Calculated properties

At the PBEsol level, interstitial F at the coincidence interface of RuAl(110) with Ti(0001) (one solute atom per 1.26 nm², matched at 10:18 surface cells, rotated by 5.3°, Ti strained by -2.2% and -4.2%) (remark: the same calculation in r2SCAN missed its lab check; an idealized interface, with no sites tried inside the Ti; a lower, rearranged form isn't counted; the conductor would break within itself first) shows a Rice-Wang change in the work of separation per solute atom (negative if embrittling) (solute on the RuAl fracture surface) of -0.30 eV.
According to RPBE, F at the (21-31) twin boundary in hcp Ru (one impurity atom per 0.93 nm²) (remark: only its sign in r2SCAN was checked against measurements) has a Rice-Wang change in the work of separation per solute atom (negative if embrittling) (solute at its most stable site on either fracture surface) of -3.55 eV.
According to PBEsol, Co in place of Al at the Σ = 9 (221) symmetric tilt grain boundary (tilt axis [1-10]) in CsCl-type NiAl (one impurity atom per 0.74 nm²) (remark: not checked against measurements; the cut leaves faces that lie above the crystal's plain ones) has a Rice-Wang change in the work of separation per solute atom (negative if embrittling) (solute at its most stable site on either fracture surface) of 0.07 eV.
According to r2SCAN, the B-for-Si substitution at the coincidence interface of Ti(0001) on tetragonal MoSi₂(110) (A = 0.71 nm² per solute, coincidence lattice of 4:9 surface meshes, azimuthal rotation 0.1°, Ti strained by 2.8% and 2.5%) (remark: this method missed its lab check; an idealized interface, with no sites tried inside the Ti; a lower structure may exist; a lower, rearranged form isn't counted; the conductor would break within itself first) has a Rice-Wang change in the work of separation per solute atom (negative if embrittling) (solute on the MoSi2 fracture surface) of 0.76 eV and a change in the work of separation per area (solute on the MoSi2 fracture surface) of 0.17 J/m².
At the r2SCAN level, Ta at the Σ5 (310)[001] symmetric tilt grain boundary in bcc W (one solute atom per 0.79 nm²) (remark: only its sign was checked against measurements) shows a Rice-Wang change in the work of separation per solute atom (negative if embrittling) (solute at its most stable site on either fracture surface) of -0.24 eV and a change in the work of separation per area (solute at its most stable site on either fracture surface) of -0.05 J/m².
At the RPBE level, P substituting for Ti at the (101) twin boundary in C54 TiSi2 (one solute atom per 0.80 nm², with a the shortest axis and c the longest) (remark: not checked against measurements) shows a Rice-Wang change in the work of separation per solute atom (negative if embrittling) (solute at its most stable site on either fracture surface) of -2.79 eV.
According to RPBE+D4, Ag substituting for Al at the coincidence interface of Al-terminated θ-CuAl2(001) with two sheets of graphene (one solute atom per 1.08 nm², matched at 3:20 surface cells, rotated by 15°, graphene strained by 3.5% and -0.4%) (remark: the same calculation in r2SCAN missed its lab check; an idealized interface, with no sites tried inside the graphene; its dispersion energy is unsure; its electronic state is unsure) has a Rice-Wang change in the work of separation per solute atom (negative if embrittling) (solute on the CuAl2 fracture surface) of 0.11 eV.
At the PBEsol level, Mg at a Σ = 11 (113)[1-10] symmetric tilt GB in body-centred cubic Mo (one impurity atom per 0.99 nm²) (remark: only its sign in r2SCAN was checked against measurements) shows a Rice-Wang change in the work of separation per solute atom (negative if embrittling) (solute left where the cleavage finds it) of -0.60 eV.
At the RPBE level, interstitial H at the Σ5 (310)[001] symmetric tilt grain boundary in fluorite NiSi2 (one solute atom per 0.92 nm²) (remark: not checked against measurements; the fracture surfaces are metastable; the cut leaves faces that lie above the crystal's plain ones) shows a Rice-Wang change in the work of separation per solute atom (negative if embrittling) (solute left where the cleavage finds it) of -0.74 eV.
At the RPBE+D4 level, Ru at the coherent Cu(111)/bilayer h-BN interface (solute coverage 1 atom per 0.66 nm², 1:1 coincidence cell, 0° rotation, BN strained 0.7% and 0.7%) (remark: the same calculation in r2SCAN missed its lab check; an idealized interface, with no sites tried inside the BN) shows a Rice-Wang change in the work of separation per solute atom (negative if embrittling) (solute on the Cu fracture surface) of 0.04 eV.
According to r2SCAN, interstitial O at the Σ5 (210)[001] STGB in L1_2-ordered Al₃Sc (one impurity atom per 1.12 nm²) (remark: not checked against measurements) has a Rice-Wang change in the work of separation per solute atom (negative if embrittling) (solute at its most stable site on either fracture surface) of -0.92 eV and a change in the work of separation per area (solute at its most stable site on either fracture surface) of -0.13 J/m².
At the PBEsol level, Sn at the Ru(0001)/TiN(111) coincidence interface with Ti-terminated TiN (solute coverage 1 atom per 1.01 nm², 16:13 coincidence cell, 13.9° rotation, TiN strained 0.3% and 0.3%) (remark: the same calculation in r2SCAN missed its lab check; an idealized interface, with no sites tried inside the TiN; the conductor would break within itself first) shows a Rice-Wang change in the work of separation per solute atom (negative if embrittling) (solute on the Ru fracture surface) of -1.67 eV.
According to RPBE, Co substituting for Ir at the Σ3 (111)[1-10] symmetric tilt grain boundary in IrAl with the CsCl structure (one impurity atom per 0.62 nm²) (remark: not checked against measurements; the fracture surfaces are metastable) has a Rice-Wang change in the work of separation per solute atom (negative if embrittling) (solute at its most stable site on either fracture surface) of -0.28 eV.
At the r2SCAN level, Al substituting for Ni at the coincidence interface of Si-terminated NiSi₂(111) with N-terminated TiN(111) (solute coverage 1 atom per 0.88 nm², 7:12 coincidence cell, 10.9° rotation, TiN strained -2.8% and -2.8%) (remark: this method missed its lab check; an idealized interface, with no sites tried inside the TiN; may not be fully relaxed; the conductor would break within itself first; the fracture surfaces are metastable) shows a Rice-Wang change in the work of separation per solute atom (negative if embrittling) (solute on the TiN fracture surface) of -0.96 eV and a change in the work of separation per area (solute on the TiN fracture surface) of -0.17 J/m².
At the PBEsol level, interfacial Zn in the Mo(110)/Ta-TaN(0001) coincidence interface (Ta-terminated TaN, WC structure type) (solute coverage 1 atom per 1.05 nm², 15:14 coincidence cell, 0.4° rotation, TaN strained 1.4% and -0.7%) (remark: the same calculation in r2SCAN missed its lab check; an idealized interface, with no sites tried inside the TaN) shows a Rice-Wang change in the work of separation per solute atom (negative if embrittling) (solute on the Mo fracture surface) of -0.76 eV.
At the RPBE level, metastable C54 TiSi₂(001)/N-terminated wurtzite AlN(000-1) coincidence interface with As substituting for Si (solute density one per 0.79 nm², 4:9 coincidence cell, 0.1° rotation, AlN strained by 2.5% and 1.9%, cell setting with a shortest and c longest) (remark: the same calculation in r2SCAN missed its lab check; an idealized interface, with no sites tried inside the AlN; the clean interface may be only metastable; a lower, rearranged form isn't counted; may depend strongly on the coverage; the conductor would break within itself first; the fracture surfaces are metastable) shows a Rice-Wang change in the work of separation per solute atom (negative if embrittling) (solute on the TiSi2 fracture surface) of -0.70 eV.
According to RPBE, Ta at the Σ13 (431)[-111] symmetric tilt grain boundary in fcc Cu (one solute atom per 0.98 nm²) (remark: only its sign in r2SCAN was checked against measurements) has a Rice-Wang change in the work of separation per solute atom (negative if embrittling) (solute left where the cleavage finds it) of 1.07 eV.
According to RPBE, interfacial P in the Ir(111)/N-TaN(0001) coincidence interface (N-terminated TaN, WC structure type) (solute coverage 1 atom per 1.02 nm², 16:13 coincidence cell, 13.9° rotation, TaN strained 2.7% and 2.7%) (remark: the same calculation in r2SCAN missed its lab check; an idealized interface, with no sites tried inside the TaN; the fracture surfaces are metastable) has a Rice-Wang change in the work of separation per solute atom (negative if embrittling) (solute on the Ir fracture surface) of -0.89 eV.
According to r2SCAN, Sb substituting for Si at the coincidence interface of Si-terminated CoSi2(111) with bcc Ta(110) (one solute atom per 1.22 nm², matched at 5:8 surface cells, rotated by 24.7°, Ta strained by 0.5% and -1.5%) (remark: this method missed its lab check; an idealized interface, with no sites tried inside the Ta; the conductor would break within itself first) has a Rice-Wang change in the work of separation per solute atom (negative if embrittling) (solute on the CoSi2 fracture surface) of -2.47 eV and a change in the work of separation per area (solute on the CoSi2 fracture surface) of -0.32 J/m².
According to rev-vdW-DF2, Ti at the coincidence interface of Mo(110) with two sheets of graphene (one solute in every 1.12 nm², 16:22 surface cells coincident, 6.2° twist, graphene lattice strained by -0.1% and -2.6%) (remark: the same calculation in r2SCAN missed its lab check; an idealized interface, with no sites tried inside the graphene) has a Rice-Wang change in the work of separation per solute atom (negative if embrittling) (solute on the Mo fracture surface) of 0.38 eV.
At the PBEsol level, Mo at the coincidence interface of Cu(111) with N-terminated wurtzite AlN(000-1) (one solute atom per 0.72 nm², matched at 13:9 surface cells, rotated by 13.9°, AlN strained by -2.2% and -2.2%) (remark: the same calculation in r2SCAN missed its lab check; an idealized interface, with no sites tried inside the AlN; the cell's two interfaces act on each other across the thin layer; the fracture surfaces are metastable; the conductor would break within itself first) shows a Rice-Wang change in the work of separation per solute atom (negative if embrittling) (solute on the Cu fracture surface) of 0.32 eV.
According to r2SCAN, the B-for-Si substitution at the coincidence interface of Ru(0001) on tetragonal MoSi₂(110) (A = 1.24 nm² per solute, coincidence lattice of 7:19 surface meshes, azimuthal rotation 4.2°, Ru strained by 1.6% and 1.3%) (remark: this method missed its lab check; an idealized interface, with no sites tried inside the Ru; the conductor would break within itself first) has a Rice-Wang change in the work of separation per solute atom (negative if embrittling) (solute on the MoSi2 fracture surface) of 0.26 eV and a change in the work of separation per area (solute on the MoSi2 fracture surface) of 0.03 J/m².
According to r2SCAN, Si in the Σ5 (001) twist grain boundary of FCC Al (one impurity atom per 0.80 nm²) (remark: only its sign was checked against measurements) has a Rice-Wang change in the work of separation per solute atom (negative if embrittling) (solute at its most stable site on either fracture surface) of -0.09 eV and a change in the work of separation per area (solute at its most stable site on either fracture surface) of -0.02 J/m².
At the PBEsol level, Ru substituting for Si at the coincidence interface of C54 TiSi2(001) with bcc Ta(110) (one solute atom per 1.18 nm², matched at 6:15 surface cells, rotated by 10.7°, Ta strained by 1.6% and 0.2%, with a the shortest axis and c the longest) (remark: the same calculation in r2SCAN missed its lab check; an idealized interface, with no sites tried inside the Ta; the conductor would break within itself first) shows a Rice-Wang change in the work of separation per solute atom (negative if embrittling) (solute on the Ta fracture surface) of 1.51 eV.
At the r2SCAN level, Ni at the coincidence interface of Ru(0001) with Ta-terminated WC-type TaN(0001) (one solute atom per 1.01 nm², matched at 16:13 surface cells, rotated by 13.9°, TaN strained by 2.2% and 2.2%) (remark: this method missed its lab check; an idealized interface, with no sites tried inside the TaN; the host has moments that may be an artifact; the conductor would break within itself first) shows a Rice-Wang change in the work of separation per solute atom (negative if embrittling) (solute on the TaN fracture surface) of -0.05 eV and a change in the work of separation per area (solute on the TaN fracture surface) of -0.01 J/m².
According to PBEsol, a Ni_Al substitutional defect at the Σ5 (310)[001] symmetric tilt GB in CuAl₂ (θ) (one impurity atom per 0.91 nm²) (remark: not checked against measurements) has a Rice-Wang change in the work of separation per solute atom (negative if embrittling) (solute at its most stable site on either fracture surface) of 0.42 eV.
According to RPBE, S_Si at the NiSi₂(111) (Si-terminated)/TaN(0001) (WC-type, Ta-terminated) coincidence interface (solute coverage 1 atom per 0.88 nm², 7:12 coincidence cell, 10.9° rotation, TaN strained -1% and -1%) (remark: the same calculation in r2SCAN missed its lab check; an idealized interface, with no sites tried inside the TaN; the conductor would break within itself first) has a Rice-Wang change in the work of separation per solute atom (negative if embrittling) (solute on the NiSi2 fracture surface) of -0.15 eV.
According to r2SCAN, O interstitial segregant at the (114)[1-10] symmetrical tilt grain boundary in C11b-type MoSi₂ (one impurity atom per 0.81 nm²) (remark: not checked against measurements; the host has moments that may be an artifact; the fracture surfaces are metastable) has a Rice-Wang change in the work of separation per solute atom (negative if embrittling) (solute left where the cleavage finds it) of -1.73 eV, a change in the work of separation per area (solute left where the cleavage finds it) of -0.34 J/m² and a free-surface segregation energy from an interstitial site in bulk MoSi2 (negative if bound) (solute left where the cleavage finds it) of -4.51 eV.
According to RPBE, Si-terminated CoSi₂(111)/β-Si₃N₄(0001) coincidence interface with Ta on the Co site (solute coverage 1 atom per 0.49 nm², 4:1 coincidence cell, 0° rotation, Si₃N₄ strained -1.2% and -1.2%) (remark: the same calculation in r2SCAN missed its lab check; an idealized interface, with no sites tried inside the Si3N4; depends on the coverage, as the cell is narrow; the fracture surfaces are metastable) has a Rice-Wang change in the work of separation per solute atom (negative if embrittling) (solute on the CoSi2 fracture surface) of -0.12 eV.
At the r2SCAN level, Al solute at the CSL-matched Rh(111)‖Ti(0001) interface (A = 1.00 nm² per solute, coincidence lattice of 16:13 surface meshes, azimuthal rotation 13.9°, Ti strained by 1.6% and 1.6%) (remark: this method missed its lab check; an idealized interface, with no sites tried inside the Ti; the conductor would break within itself first) shows a Rice-Wang change in the work of separation per solute atom (negative if embrittling) (solute on the Rh fracture surface) of -0.33 eV and a change in the work of separation per area (solute on the Rh fracture surface) of -0.05 J/m².
According to PBEsol, Ag at the coincidence-site interface joining Mo(110) to TiN(001) (solute coverage 1 atom per 0.84 nm², 12:10 coincidence cell, 26.2° rotation, TiN strained -1.9% and -4.1%) (remark: the same calculation in r2SCAN missed its lab check; an idealized interface, with no sites tried inside the TiN; the fracture surfaces are metastable) has a Rice-Wang change in the work of separation per solute atom (negative if embrittling) (solute on the TiN fracture surface) of 1.01 eV.
According to PBEsol, Sb at the Mo(110)/bcc Ta(110) coincidence interface (A = 0.63 nm² per solute, coincidence lattice of 9:8 surface meshes, azimuthal rotation 19.5°, Ta strained by 1.1% and 1.1%) (remark: the same calculation in r2SCAN missed its lab check; an idealized interface, with no sites tried inside the Ta; an atom of the conductor has entered the other material) has a Rice-Wang change in the work of separation per solute atom (negative if embrittling) (solute on the Mo fracture surface) of -3.49 eV.